First-principles data

Task: estimate the binary-encounter-Bethe (BEB) theory on Hartree-Fock orbitals with an ωB97M-V threshold result for gaseous Cr(CO)5(OH2) (name: aquapentacarbonylchromium) (remark: not checked against measurements; its ionization threshold is unsure).
Answer: peak total electron-impact ionization cross section 19.1 Å² and electron energy at the peak of the ionization cross section 98 eV

Q: What does binary-encounter-Bethe (BEB) theory on Hartree-Fock orbitals with an ωB97M-V threshold give for gaseous Se(CF3) (name: (trifluoromethyl)selenium) (remark: this method missed its lab check)?
A: The peak total electron-impact ionization cross section is 7.49 Å².

Task: estimate the binary-encounter-Bethe (BEB) theory on Hartree-Fock orbitals with an ωB97M-V threshold result for gaseous SeCl(OiPr) (name: chloro(isopropoxo)selenium) (remark: this method missed its lab check).
Answer: peak total electron-impact ionization cross section 15.9 Å²

Q: What does binary-encounter-Bethe (BEB) theory on G0W0 levels//ωB97X-D3(BJ) give for gaseous Si(OH)(OtBu)2 (name: bis(tert-butoxo)(hydroxo)silicon) (remark: this method missed its lab check)?
A: The peak total electron-impact ionization cross section is 31.7 Å².

Q: What does binary-encounter-Bethe (BEB) theory on Hartree-Fock orbitals with an ωB97M-V threshold give for gaseous S(O)H (name: hydridooxosulfur) (remark: this method missed its lab check)?
A: The peak total electron-impact ionization cross section is 4.77 Å².

Task: estimate the binary-encounter-Bethe (BEB) theory on G0W0 levels//ωB97X-D3(BJ) result for gaseous ZnMe2(thf) (name: dimethyl(tetrahydrofuran)zinc) (remark: this method missed its lab check).
Answer: peak total electron-impact ionization cross section 22.1 Å²

Q: What does binary-encounter-Bethe (BEB) theory on G0W0 levels//ωB97X-D3(BJ) give for gaseous FeCl(CO)3 (name: tricarbonylchloroiron) (remark: not checked against measurements; a ground state's spin is unsure)?
A: The peak total electron-impact ionization cross section is 16.1 Å² and the electron energy at the peak of the ionization cross section is 93 eV.

Task: estimate the binary-encounter-Bethe (BEB) theory on G0W0 levels//ωB97X-D3(BJ) result for gaseous Mo(MeCp)(CO)2 (name: dicarbonyl(methylcyclopentadienyl)molybdenum) (remark: not checked against measurements).
Answer: peak total electron-impact ionization cross section 27.8 Å² and electron energy at the peak of the ionization cross section 74 eV

Task: estimate the binary-encounter-Bethe (BEB) theory on Hartree-Fock orbitals with an ωB97M-V threshold result for gaseous SnCl2(OH2) (name: aquadichlorotin) (remark: this method missed its lab check).
Answer: peak total electron-impact ionization cross section 12.3 Å²

Task: estimate the binary-encounter-Bethe (BEB) theory on G0W0 levels//ωB97X-D3(BJ) result for gaseous CH2FCF3 (name: 1,1,1,2-tetrafluoroethane) (remark: this method missed its lab check).
Answer: peak total electron-impact ionization cross section 8.41 Å²

Q: What does binary-encounter-Bethe (BEB) theory on Hartree-Fock orbitals with an ωB97M-V threshold give for gaseous Ge(CH2tBu)Cl3 (name: trichloro(neopentyl)germane) (remark: this method missed its lab check)?
A: The peak total electron-impact ionization cross section is 24.1 Å².

Task: estimate the binary-encounter-Bethe (BEB) theory on Hartree-Fock orbitals with an ωB97M-V threshold result for gaseous BF2(NH3) (name: amminedifluoroboron) (remark: this method missed its lab check).
Answer: peak total electron-impact ionization cross section 6.57 Å²

Q: What does binary-encounter-Bethe (BEB) theory on G0W0 levels//ωB97X-D3(BJ) give for gaseous MoCl2Br (name: bromodichloromolybdenum) (remark: not checked against measurements)?
A: The peak total electron-impact ionization cross section is 16.1 Å² and the electron energy at the peak of the ionization cross section is 66 eV.

Task: estimate the binary-encounter-Bethe (BEB) theory on G0W0 levels//ωB97X-D3(BJ) result for gaseous AlMe(SMe) (name: (methanethiolato)(methyl)aluminium) (remark: this method missed its lab check).
Answer: peak total electron-impact ionization cross section 14.4 Å²

Q: What does binary-encounter-Bethe (BEB) theory on G0W0 levels//ωB97X-D3(BJ) give for gaseous Cu(nacnac)(NH3) (name: ammine(N,N'-dimethyl-2,4-pentanediiminato)copper) (remark: not checked against measurements)?
A: The peak total electron-impact ionization cross section is 33.9 Å² and the electron energy at the peak of the ionization cross section is 78 eV.

Task: estimate the binary-encounter-Bethe (BEB) theory on G0W0 levels//ωB97X-D3(BJ) result for gaseous AlHPh (name: hydrido(phenyl)aluminium) (remark: this method missed its lab check).
Answer: peak total electron-impact ionization cross section 18.2 Å²